Simulation summary

r2SCAN+rVV10 predicts that a surface Si atom (bonded to 3 Co and 2 Si, and to Si of the adsorbate; level with the adsorbate-free surface's top heavy atom) beside reacted SiBr4 (split into Br2Si (on Co and Si) and 2 × Br (on Co and Si)) on clean Si-Co-Si trilayer-terminated CoSi₂(111) (adsorbate coverage of 0.91 per nm²) (remark: other products may be lower) has a distance from Si to its nearest bonded Co neighbour of 2.23 Å, a longest Si–Co bond of 2.38 Å, a shortest Si-Si bond distance of 2.56 Å, a longest Si–Si bond length of 2.61 Å and a distance from Si to the bonded Si atom of the adsorbate of 2.37 Å.